[r²SCAN on HSE06 geometries] monoclinic ZrO2, zirconium-site cobalt (CoZr), charge -2, spin 3/2, about C1 symmetry, nucleus: Zr with 7 O at 1.97 to 2.34 Å, 3.85 Å from the atom with the most spin (remark: hardly checked against measurements for such a metal; the isotropic part is numerically unsure by about 3 MHz; the isotropic part lacks core polarization; in a test radical the isotropic part was over 25% off the all-electron value): isotropic ⁹¹Zr HFCC = -2.29 MHz